Computed values

[r²SCAN+D3(BJ)] Fr2AsOCl5 in I4mm: theoretical VBM–CBM gap = 1.36 eV